First-principles data

Within r2SCAN meta-GGA, Ca2HfTiO6 (calcium hafnium titanium oxide) (space group I4/m) (pressure: 1.5 GPa) (remark: doubtful) is found to have an electron effective mass m* of 1.06 m0. zinc gallate spinel (uniaxially strained by +1.6% along [001], zero transverse strain) was studied in GLLB-SC, where its electron effective mass m* equals 0.28 m0. BaCaNH (space group P6_3mc) was studied in HSE06 hybrid DFT, where its electron effective mass m* equals 2.45 m0. MgCd4Zn3S8 (magnesium cadmium zinc sulfide) (space group P3m1) was studied in DFT (PBEsol), where its electron effective mass m* equals 0.15 m0. KNaSr2Cl6 (potassium sodium strontium chloride) (space group R3) (+0.75% [11-20] uniaxial strain) was studied in DFT (PBEsol), where its electron effective mass m* equals 0.43 m0. Within r2SCAN meta-GGA, an isolated sheet of tin selenide (SnSe) (remark: doubtful: it relaxed to a cell whose proportions differ from the given one's by over 8%) is found to have an electron effective mass m* of 0.20 m0. Within DFT (PBEsol), KBi2NbO6 (potassium bismuth niobium oxide) (space group R3) (remark: doubtful: two programs disagree under PBEsol) is found to have an electron effective mass m* of 1.73 m0. Within SOGGA, lithium tin trichloride (LiSnCl3) (space group Pm) is found to have an electron effective mass m* of 0.70 m0.